DFT results

Calculations on bond cleavage in CH$_3$CH$_2$I* to yield C$_2$H$_5$* and I* on Ir(111) with an acetylacetonate adlayer of 3.1 ligands nm⁻² (1.61 nm² cell, acac: acetylacetonate) with RPBE//rev-vdW-DF2 (remark: the layer has a lower arrangement that the search missed; the layer rearranges into a higher form than its reference, and a lower one may exist; the search may have missed a lower arrangement of the layer; further bonds break past the saddle) yield an E$_{TS}$ relative to the gas-phase reactant of 2.82 eV.
With r2SCAN+rVV10//rev-vdW-DF2, we obtain for Cl atom transfer from adsorbed MoOCl$_3$ to the Si-terminated Mo$_5$Si$_3$(110) surface, leaving MoOCl$_2$* (remark: the same calculation in rev-vdW-DF2 missed its lab check; the barrier may be too low, as DFT didn't follow the whole path) an E$_{TS}$ relative to the gas-phase reactant of -3.40 eV.
Calculations on ZrO$_2$ in the tetragonal P42/nmc phase with 3.12% germanium and 3.12% tin substitution on the cation sublattice (stress-free, one quasi-random Zr30GeSnO64 cell) with r2SCAN+rVV10 yield an average Bader charge per Ge atom of 2.49 e, an average Bader charge per Zr atom of 2.70 e, an average Bader charge per Sn atom of 2.59 e and an average Bader charge per O atom of -1.34 e.
With r2SCAN+rVV10//rev-vdW-DF2, we obtain for the surface reaction AlI$_3$* → AlI$_2$* + I* on NiAl (110), Al/Ni-terminated, carrying 3.0 EtCp per nm² beforehand (1.64 nm² cell) (remark: the same calculation in rev-vdW-DF2 missed its lab check on clean surfaces' barriers; the saddle has no imaginary mode on a rigid slab; any barrier to entering the layer is left out) an E$_{TS}$ relative to the gas-phase reactant of -0.57 eV.
With r2SCAN+rVV10, we obtain for a lone Hf ad-atom on Pd(111) (remark: this method missed its lab check on metal adatoms; the slab's magnetism may be an artefact) an E$_b$ of the adatom relative to the free atom (negative = bound) of -7.753 eV.
With ωB97M-V/SMD//B3LYP-D4 with 12 explicit outer waters, we obtain for aqueous [Hf(C2H3O2)2(OH)3(H2O)]⁻ (pentagonal bipyramidal, singlet, ligand bound by 3 carboxyl O; ligand, in any protonation state: acetate) a net IAO charge on the outer-sphere waters of -0.40 e.
Calculations on an O atom (bonded to 3 Ga and 1 Zn; 3.13 Å from the defect) at interstitial H (charge -1; as a hydroxyl; nearest metals Ga at 2.4 Å, Ga at 2.5 Å, Ga at 2.6 Å, Ga at 2.6 Å and Ga at 2.9 Å) in amorphous Ga-Zn oxide (Ga:Zn = 5:1) with r2SCAN meta-GGA (remark: not checked against measurements; a learned potential made the glass; metals trap two of the electrons; includes a lasting rearrangement of the glass; without the cell's charged background, about 0.2 eV higher per unit of positive charge; with the core hole its sign may differ) yield an initial-state O 1s core-level binding energy shift relative to the O average in the defect-free film of 0.56 eV and an initial-state oxygen 1s core-electron binding energy minus that of the same atom without the defect of 0.28 eV.
Calculations on the band of the Hf-F stretch of F bonded to Hf and W (mixed with the symmetric Hf-O stretch of OH bonded to two Hf; the higher in wavenumber of 2 such; 2 modes per cell) at the reacting site after the step O-H* + WF6 → O-WF5* + HF on hydroxylated m-HfO$_2$(-111) surface (OH coverage: 2.3 nm⁻² terminal, 2.3 nm⁻² bridging) (1.3 nm² cell) with r2SCAN+rVV10 (remark: other bonds also changed, which the equation doesn't show; the product may have lower forms) yield an average interatomic distance in the bonds that stretch of 2.095 angstrom and a k$_∥$ (Cartesian, interatomic, along the bond) of 7.3 eV/Å².